the gas-phase dissociation MoF5(NH2) → MoF4(NH2) + F by ωB97M-V//ωB97X-D3(BJ) (remark: not checked against measurements) -> BDE at 0 K 3.04 eV
gas-phase reaction ZrCpF3 → ZrCpF2 + F by r2SCAN-D4//PBE0-D3(BJ) (remark: not checked against measurements) -> reaction enthalpy for bond cleavage at 298 K 626.0 kJ mol⁻¹
dissociative electron attachment to gas-phase MoCl5 yielding MoCl4⁻ + Cl by ωB97M-V//ωB97X-D3(BJ) (remark: not checked against measurements) -> thermodynamic energy threshold E_thr at 0 K -1.24 eV
the reaction Ti(CH3)Cl3* → TiCl3* + CH3* on N/Ti-terminated TiN(100) by harmonic transition-state theory on optB88-vdW//rev-vdW-DF2 (remark: the same calculation in rev-vdW-DF2 missed its lab check on barriers) -> log10 of the forward rate constant in s⁻¹ at 200 °C -2.2, log10 of the forward rate constant in s⁻¹ at 300 °C 0.6, log10 of the forward rate constant in s⁻¹ at 400 °C 2.5, log10 of the reverse rate constant in s⁻¹ at 300 °C, per site at unit coverages 7.2, log10 of the reactive sticking probability at 300 °C 0.0
methylated a-SiO2 (SiOCH model) with 2.8 Si-CH3 and 1.4 OH per nm², (tert-butyl)(dimethylamino)dimethylsilane adsorbed, 1.45 nm² of surface per supercell by transition-state theory on optB88-vdW//r2SCAN+rVV10 (remark: not checked against measurements; one patch of a glass that a learned potential made; the slab may have a lower form) -> Arrhenius Ea for molecular desorption at 250 °C 0.96 eV, common logarithm of k_des in s⁻¹ for the molecularly adsorbed species leaving intact at 150 °C 7.7, common logarithm of k_des in s⁻¹ for the molecularly adsorbed species leaving intact at 250 °C 9.9, common logarithm of k_des in s⁻¹ for the molecularly adsorbed species leaving intact at 350 °C 11.3, common logarithm of k_des in s⁻¹ for the molecularly adsorbed species leaving intact at 450 °C 12.4
N-doped m-ZrO2 (P21/c), 6.25% of anion sites substituted, with 3.12% compensating O vacancies, variable-cell relaxation to zero stress, Zr32O58N4 supercell by r2SCAN+rVV10 (remark: not checked against measurements) -> ⟨ε∞⟩ 5.02
La replacing Si in the TaN(001) / a-SiO2 / TaN(001) stack with 4.0 O atoms per nm² in excess, in amorphous SiO2, 3.7 Å from the outermost electrode layer at interface 1, site with 4 O nearest neighbours, areal density 8.0×10¹³ cm⁻² by r²SCAN (remark: one site in one model; includes another atom's leaving its site; only its sign was checked against measurements) -> electron barrier shift (positive for an increase in effective work function) -0.67 eV
amorphous Al2O3 film surface with an areal OH density of 7.2/nm², reaction O-H* + MoCp2H2 → O-MoH(C5H5)2* + H2 (MoCp2H2 = bis(cyclopentadienyl)dihydridomolybdenum), 10 Pa gas pressure, 1.11 nm² cell by transition-state theory on optB88-vdW//r2SCAN+rVV10 (remark: r2SCAN+rVV10 missed its lab check on sticking probabilities; one patch of a glass that a learned potential made; the slab has a lower form; with estimated vibrations) -> log10 of the rate constant from the adsorbed state in s⁻¹ at 250 °C -9.3